| crystal | system | method | remark | ⟨τ_ph-def⁻¹⟩ at 1.5 THz (IFC perturbation only) [ns⁻¹] | ⟨τ_ph-def⁻¹⟩ at 2 THz (IFC perturbation only) [ns⁻¹] | ⟨τ_ph-def⁻¹⟩ at 3 THz (IFC perturbation only) [ns⁻¹] | ⟨τ_ph-def⁻¹⟩ at 4 THz (IFC perturbation only) [ns⁻¹] | ⟨τ_ph-def⁻¹⟩ at 6 THz (IFC perturbation only) [ns⁻¹] |
|---|---|---|---|---|---|---|---|---|
| beta-Ga2O3 | point defect P_O, 3-fold O site (bonded to 2 tetrahedral Ga), q = +1, off-site P, without phonon–carrier scattering, defect density 1e20 cm⁻³ | PBEsol (partly with r2SCAN force constants) + T-matrix and Boltzmann transport | the same calculation in r2SCAN missed its lab check on dopants that give free carriers; the defect's scattering is probably a little low | 2.8 | 19 | 110 | 110 | 110 |